According to MACE-MPA-0 (machine-learned potential), Au9InSb2 (P-3m1) has a lowest q = 0 optical phonon frequency ν_opt (minus sign if imaginary) of 17.56 cm^-1.
At the r2SCAN level, MgZrNi2 (Fm-3m, no. 225) (+0.75% shear strain between [001] and [110]) shows a lowest q = 0 optical phonon frequency ν_opt (minus sign if imaginary) of 116.7 cm^-1.